First-principles data

r2SCAN run on tetragonal Ga4CuPt2 (P4/mmm, #123) finished: energy of formation = -0.46 eV per atom
PBE run on tetragonal NbCsN2 (P4_12_12, #92) finished: energy of formation = -0.81 eV per atom